Calculations on chalcopyrite MgSnP₂ (wavelength: 470, thickness: 500, diameter: 20, bias: 1.2, gap: HSE06, bands: semilocal) with a photodiode's simulation (drift-diffusion, with HSE06's gap and AMSET on r2SCAN's bands) yield a QE at 470 nm of 95 % and a saturation photocurrent per unit area of 9535.7 A/cm².